First-principles data

formula	space group	case	theory	remark	result
Y3RuAl3Sn2	P31m	neutral ruthenium antisite on the aluminum site (Ru(Al)), 27-atom cell	DFT (PBEsol)	-	electronic DOS in a window of about ±0.4 eV centered on the Fermi energy 0.493 states/eV per atom
CuGePSe(11-20) surface	R3m	5.8 Å film	DFT (PBEsol)	-	work function Φ 5.3 eV
BaNd2CoO5	Immm	(100) surface, 3.7 Å film	DFT (PBEsol)	-	work function Φ 2.6 eV
Na2LiCoH6	-	thin (110)-oriented layer, about 7 Å thick, with F for the outermost H	hybrid DFT (HSE06)	-	ionization potential (IP) 7.4 eV
FeCoPt2O6	Cmmm	-	DFT (PBEsol)	-	volume per atom 11 Å³/atom
Zr2MoCu	Fm-3m	molybdenum-site vanadium, 1 in 8	DFT (PBEsol)	doubtful	substitution energy E_sub 0.5 eV
BaMgO2(010) surface	Pnma	8.7 Å film	DFT-LDA	-	CBM depth below vacuum 1.2 eV
LaYRuCu	F-43m	-	hybrid DFT (HSE06)	-	computed bandgap 0.0 eV
TaRu2In	P4/mmm	-	DFT (PBEsol)	-	E_f -0.3 eV atom⁻¹
Ni2GaSi	P4/mmm	(110) surface, 7.9 Å film	hybrid DFT (HSE06)	-	electronic DOS in a window of about ±0.2 eV centered on the Fermi energy 0.369 states/eV per atom
Ca4RhAg3	R-3m	neutral Ag vacancy (next to 3 Ag, 8 Ca and 3 Rh), 32-atom cell, from the pure elements	vdW-DF-C09	doubtful: it includes the strain energy of another functional's geometry	formation energy 0.7 eV
FeAl6	Cmcm	Cd substituting for Al (site 1 of 3), 1 in 24	hybrid DFT (HSE06)	-	electronic DOS in a window of about ±0.4 eV centered on the Fermi energy 0.242 states/eV per atom
YSc2InN4	Cmmm	neutral interstitial oxygen atom (O(i)), 32-atom cell	GW (G0W0@PBEsol)	-	computed maximum bandgap in the neighbourhood of the Fermi energy 1.949 eV; computed HOMO-LUMO gap 1.949 eV
CdZnTe2	P3m1	neutral Zn-on-Cd antisite, 36-atom cell, from the pure elements	AM05	doubtful: it includes the strain energy of another functional's geometry	formation energy 0.0 eV
Ti2Rh	Cmcm	neutral rhodium vacancy (V(Rh)), 36-atom cell	DFT (PBEsol)	-	electronic DOS in a window of about ±0.4 eV centered on the Fermi energy 0.927 states/eV per atom
CoPt2Al4(0001) surface	R-3m	13.5 Å film	LDA (VWN)	doubtful: it includes the strain energy of another functional's geometry	surface energy σ 1.5 J m⁻²
PbTi2O5(100) surface	Pmmn	7.4 Å film	hybrid DFT (HSE06)	-	computed direct band gap 4.390 eV
CaScPt2Al	I-4m2	-	r2SCAN-L	-	electronic DOS in a window of about ±0.2 eV centered on the Fermi energy 0.551 states/eV per atom
MgAgCu2	I-4m2	-	DFT-LDA	-	computed bandgap 0.0 eV
ordered Nb4B2SnSe0.5S0.5	Imm2	-	N12	doubtful: the average over energy may be far from the value at the Fermi level itself, and can even change the other way	electronic DOS in a window of about ±0.4 eV centered on the Fermi energy 0.421 states/eV per atom
FeRh2Al3(110) surface	P4/mmm	4.1 Å film	HISS	-	electronic DOS in a window of about ±0.2 eV centered on the Fermi energy 0.407 states/eV per atom; spin polarization around the Fermi energy -7.49 %; maximum local spin moment 2.801 μ_B
Ti2WRh	P4/mmm	-	PET-OMat-S (machine-learned potential)	-	softest optical mode frequency at q = 0 (negative if unstable) 129.3 cm⁻¹
ordered W1.5Mo1.5Al	Pmm2	-	DFT-LDA	-	E_f -0.2 eV atom⁻¹
Zn3S2Te(010) surface	Imm2	11.9 Å film	r2SCAN+SOC	-	surface energy σ 0.5 J m⁻²